crystal & symmetry & system & functional & a-axis lattice constant [Å] & unit-cell parameter b [Å] & unit cell dimension c [Å] & doped-site bond distance d$_{avg}$, averaged over the 6 nearest neighbours [Å] & volume change per atom [%] \\
\hline
Zr$_2$TiGeO$_8$ & C222, #21 & Hf$_{\mathrm{Ti}}$ defect, 1 in 4 & DFT (r2SCAN) & 5.480 & 10.21 & 5.483 & 2.067 & 1.299 \\